- amorphous SiO<sub>2</sub> with 4.1 OH per nm², carrying the product of O-H* + MoOCl<sub>4</sub> → O-MoOCl<sub>3</sub>* + HCl, H2 adsorbed, 1.45 nm² of surface per supercell: r2SCAN+rVV10 (remark: one patch of a glass that a learned potential made; the slab has a lower form) shortest adsorbate–surface H–Cl distance (H of the adsorbate, Cl of the surface) 3.47 Å, total Bader charge of the adsorbed molecule 0.00 e
- MoCl<sub>5</sub> → MoCl<sub>4</sub>* + Cl* product state on amorphous Ta<sub>2</sub>O<sub>5</sub> with 4.7 OH/nm² (relaxed, with one surface O detached and bound to Mo), H2 adsorbed, 1.27 nm² of surface per supercell: r2SCAN+rVV10 (remark: one patch of a glass that a learned potential made; the precursor's own reaction is doubtful; the reference surface relaxed to a lower form; the slab has a lower form) shortest adsorbate–surface H–Cl distance (H of the adsorbate, Cl of the surface) 3.12 Å, total Bader charge of the adsorbed molecule 0.00 e